- cesium tetrafluoroaurate (P4/mmm, No. 123): PBEsol DOS near E_F (about ±0.2 eV) 0.158 states/eV per atom
- Mg3La3NiPd2 (P-62m, No. 189): r²SCAN+SOC calculated energy gap 0.00 eV
- Hf2CuAs4 (P-4m2): HSE06 DOS near E_F (about ±0.2 eV) 0.138 states/eV per atom
- TiPd4Ge3 (I4/mmm, No. 139): PET-OMat-S (machine-learned potential) volume per atom 15.8 Å3/atom